MnHfPTe2, sheet / DFT (PBE) / net magnetization: 0.64 Bohr magnetons per atom